Relaxed structures from a DFT study of B on Ga's site next to interstitial F in GaN (P63mc)

They can include metastable forms, forms that only their symmetry keeps from distorting, and reference structures, such as a clean host or a free molecule. Many lattices were held, and may come from another functional. Learned potentials proposed many of the starting structures, and made any amorphous part.

A supercell with the defect (1 B, 1 F, 35 Ga and 36 N atoms, charge -1), relaxed in r2SCAN:
73
Lattice="-7.9599 2.7574 5.1846 7.9599 -2.7574 5.1846 4.7759 8.2721 5.1846" pbc="T T T"
N -0.077 1.865 1.97
Ga -1.708 0.926 2.567
Ga 1.54 0.974 2.634
N -1.625 0.935 4.538
N -3.186 3.636 4.546
N 6.402 -1.854 4.581
N 1.591 0.959 4.572
N 4.778 0.961 4.574
N 0.001 3.685 4.564
N 3.196 3.69 4.567
Ga 4.757 -0.928 5.068
Ga -0.014 1.837 5.196
Ga 3.186 1.854 5.214
Ga 6.375 1.853 5.197
Ga -1.602 4.589 5.203
Ga 1.596 4.599 5.214
Ga 4.804 4.611 5.187
Ga 3.216 7.342 5.201
Ga -3.158 1.849 5.345
N 4.561 -1.036 7.004
N -0.005 7.598 6.994
N 6.308 1.773 7.15
N -4.777 4.588 7.147
N 4.773 4.6 7.146
N 3.141 7.356 7.148
N 0.081 1.804 7.151
N 3.188 1.85 7.161
N 1.575 4.647 7.166
N -1.539 4.674 7.157
N -2.997 1.943 7.293
N 7.968 4.394 7.299
N 6.207 7.444 7.292
Ga 7.967 6.438 7.603
Ga 1.663 0.824 7.76
Ga 4.717 0.813 7.76
Ga -1.512 0.916 7.828
Ga 7.941 0.936 7.788
Ga 6.326 3.611 7.819
Ga 9.615 3.627 7.819
Ga -3.137 3.748 7.821
Ga 0.015 3.666 7.786
Ga 3.174 3.695 7.79
Ga -4.759 6.423 7.794
Ga 4.709 6.44 7.828
Ga -1.515 6.543 7.76
Ga 1.512 6.535 7.759
F -0.014 9.188 8.693
N 7.964 6.438 9.578
N 1.604 0.88 9.731
N 0.002 3.671 9.74
N 3.179 3.669 9.742
N -1.552 6.462 9.731
N 1.561 6.46 9.731
N -3.129 9.206 9.724
N 6.334 3.66 9.758
N 9.594 3.662 9.757
N 4.739 6.422 9.767
Ga 7.964 4.621 10.244
Ga 6.389 7.343 10.248
Ga 0.017 1.831 10.388
Ga 3.186 1.815 10.372
Ga 1.59 4.606 10.368
Ga 4.763 4.591 10.399
Ga 3.164 7.369 10.384
Ga 0.005 7.331 10.535
Ga -1.597 10.118 10.529
N 0.014 9.189 10.85
N 6.577 7.241 12.182
N 1.612 4.557 12.326
N 4.785 4.596 12.347
N 3.248 7.347 12.343
B 7.96 6.44 12.513
Ga 4.9 6.441 12.939

A supercell with the defect (1 B, 1 F, 35 Ga and 36 N atoms, charge -1), relaxed in HSE06:
73
Lattice="-7.9599 2.7574 5.1846 7.9599 -2.7574 5.1846 4.7759 8.2721 5.1846" pbc="T T T"
N -0.075 1.865 1.97
Ga -1.706 0.924 2.566
Ga 1.54 0.971 2.634
N -1.625 0.935 4.54
N -3.186 3.637 4.547
N 6.402 -1.854 4.58
N 1.591 0.958 4.572
N 4.779 0.961 4.573
N 0.001 3.685 4.565
N 3.196 3.69 4.568
Ga 4.756 -0.929 5.068
Ga -0.013 1.836 5.195
Ga 3.185 1.853 5.211
Ga 6.374 1.853 5.196
Ga -1.602 4.59 5.202
Ga 1.596 4.6 5.212
Ga 4.804 4.61 5.188
Ga 3.215 7.343 5.199
Ga -3.159 1.849 5.346
N 4.562 -1.035 7.002
N -0.004 7.598 6.996
N -4.777 4.589 7.149
N 4.772 4.599 7.149
N 3.141 7.356 7.149
N 0.079 1.805 7.152
N 3.187 1.849 7.16
N 6.31 1.774 7.15
N 1.575 4.646 7.165
N -1.54 4.673 7.157
N -2.997 1.943 7.291
N 7.968 4.394 7.297
N 6.207 7.443 7.291
Ga 7.966 6.438 7.599
Ga 1.663 0.826 7.76
Ga 4.717 0.815 7.759
Ga -1.513 0.917 7.827
Ga 7.941 0.934 7.787
Ga 6.328 3.612 7.819
Ga 9.612 3.627 7.819
Ga -3.138 3.746 7.82
Ga 0.015 3.668 7.786
Ga 3.174 3.694 7.79
Ga -4.759 6.424 7.793
Ga 4.71 6.44 7.827
Ga -1.518 6.543 7.759
Ga 1.516 6.535 7.759
F -0.008 9.19 8.688
N 7.964 6.438 9.577
N 1.604 0.88 9.733
N 0.002 3.672 9.741
N 3.178 3.669 9.743
N -1.552 6.462 9.732
N 1.562 6.46 9.733
N -3.13 9.206 9.726
N 6.335 3.66 9.758
N 9.593 3.663 9.757
N 4.739 6.422 9.766
Ga 7.964 4.623 10.246
Ga 6.391 7.342 10.25
Ga 0.015 1.831 10.386
Ga 3.186 1.815 10.372
Ga 1.59 4.606 10.368
Ga 4.764 4.591 10.397
Ga 3.165 7.368 10.385
Ga 0.005 7.333 10.536
Ga -1.597 10.118 10.529
N 0.013 9.19 10.845
N 6.578 7.24 12.184
N 1.611 4.558 12.327
N 4.785 4.596 12.346
N 3.247 7.347 12.344
B 7.961 6.44 12.511
Ga 4.897 6.439 12.939

A supercell with the defect (1 B, 1 F, 35 Ga and 36 N atoms, charge -1), relaxed in PBEsol:
73
Lattice="-7.9599 2.7574 5.1846 7.9599 -2.7574 5.1846 4.7759 8.2721 5.1846" pbc="T T T"
N -0.077 1.866 1.969
Ga -1.707 0.926 2.566
Ga 1.539 0.974 2.634
N -1.624 0.935 4.538
N -3.185 3.636 4.545
N 6.401 -1.854 4.58
N 1.591 0.959 4.571
N 4.778 0.962 4.573
N 0.001 3.686 4.563
N 3.196 3.689 4.567
Ga 4.758 -0.928 5.069
Ga -0.014 1.837 5.195
Ga 3.185 1.854 5.214
Ga 6.375 1.853 5.196
Ga -1.603 4.589 5.202
Ga 1.596 4.598 5.213
Ga 4.804 4.61 5.187
Ga 3.215 7.342 5.201
Ga -3.157 1.85 5.345
N 4.56 -1.037 7.003
N -0.004 7.601 6.995
N 6.308 1.773 7.148
N -4.777 4.587 7.147
N 4.774 4.601 7.147
N 3.14 7.356 7.148
N 0.081 1.804 7.15
N 3.188 1.85 7.161
N 1.575 4.647 7.165
N -1.539 4.674 7.156
N -2.997 1.943 7.291
N 7.968 4.392 7.298
N 6.206 7.444 7.292
Ga 7.967 6.438 7.607
Ga 1.664 0.824 7.76
Ga 4.718 0.813 7.76
Ga -1.512 0.916 7.828
Ga 7.942 0.937 7.787
Ga 6.326 3.611 7.82
Ga 9.615 3.626 7.819
Ga -3.137 3.748 7.821
Ga 0.015 3.666 7.786
Ga 3.174 3.695 7.79
Ga -4.758 6.422 7.794
Ga 4.708 6.44 7.828
Ga -1.515 6.544 7.759
Ga 1.513 6.535 7.759
F -0.008 9.189 8.701
N 7.963 6.438 9.58
N 1.603 0.88 9.731
N 0.002 3.672 9.739
N 3.179 3.669 9.742
N -1.552 6.461 9.73
N 1.562 6.459 9.731
N -3.13 9.206 9.724
N 6.334 3.661 9.758
N 9.593 3.663 9.757
N 4.739 6.422 9.767
Ga 7.963 4.62 10.246
Ga 6.389 7.343 10.25
Ga 0.016 1.831 10.387
Ga 3.186 1.815 10.372
Ga 1.59 4.605 10.368
Ga 4.763 4.591 10.399
Ga 3.163 7.368 10.385
Ga 0.004 7.329 10.535
Ga -1.6 10.119 10.529
N 0.013 9.189 10.854
N 6.58 7.239 12.184
N 1.612 4.557 12.325
N 4.785 4.596 12.346
N 3.247 7.347 12.343
B 7.961 6.441 12.511
Ga 4.899 6.441 12.939

A supercell with the defect (1 B, 1 F, 35 Ga and 36 N atoms, charge -1), relaxed in RPBE:
73
Lattice="-7.9599 2.7574 5.1846 7.9599 -2.7574 5.1846 4.7759 8.2721 5.1846" pbc="T T T"
N -0.08 1.868 1.97
Ga -1.711 0.928 2.563
Ga 1.538 0.978 2.634
N -1.626 0.936 4.534
N -3.185 3.635 4.543
N 6.403 -1.855 4.584
N 1.591 0.961 4.574
N 4.777 0.964 4.576
N 0.001 3.686 4.564
N 3.196 3.69 4.568
Ga 4.759 -0.927 5.066
Ga -0.017 1.836 5.195
Ga 3.185 1.855 5.217
Ga 6.376 1.855 5.196
Ga -1.604 4.588 5.203
Ga 1.596 4.597 5.216
Ga 4.805 4.611 5.185
Ga 3.218 7.34 5.202
Ga -3.155 1.85 5.346
N 4.554 -1.04 7.001
N -0.005 7.608 6.991
N 0.084 1.801 7.15
N 6.305 1.771 7.149
N -4.777 4.586 7.145
N 4.773 4.601 7.145
N 3.139 7.355 7.15
N 3.188 1.852 7.164
N 1.573 4.649 7.167
N -1.537 4.677 7.157
N -2.993 1.945 7.298
N 7.969 4.39 7.305
N 6.205 7.445 7.298
Ga 7.968 6.439 7.613
Ga 1.665 0.818 7.759
Ga 4.716 0.807 7.758
Ga -1.508 0.914 7.83
Ga 7.942 0.94 7.788
Ga 6.322 3.608 7.82
Ga 9.621 3.625 7.819
Ga 0.014 3.663 7.785
Ga 3.173 3.697 7.79
Ga -3.136 3.753 7.821
Ga -4.758 6.421 7.795
Ga 4.706 6.438 7.83
Ga -1.51 6.548 7.758
Ga 1.507 6.537 7.757
F -0.009 9.186 8.705
N 7.964 6.438 9.579
N 1.603 0.878 9.728
N 0.002 3.671 9.739
N 3.178 3.668 9.742
N -1.55 6.462 9.728
N 1.56 6.46 9.728
N -3.128 9.207 9.72
N 6.332 3.66 9.76
N 9.596 3.661 9.759
N 4.737 6.421 9.771
Ga 7.964 4.619 10.24
Ga 6.388 7.344 10.246
Ga 0.019 1.832 10.388
Ga 3.186 1.814 10.369
Ga 1.59 4.607 10.366
Ga 4.761 4.59 10.402
Ga 3.16 7.37 10.384
Ga 0.004 7.328 10.537
Ga -1.6 10.119 10.53
N 0.014 9.189 10.859
N 6.586 7.236 12.181
N 1.613 4.556 12.323
N 4.784 4.595 12.35
N 3.25 7.347 12.342
B 7.961 6.44 12.508
Ga 4.904 6.443 12.936
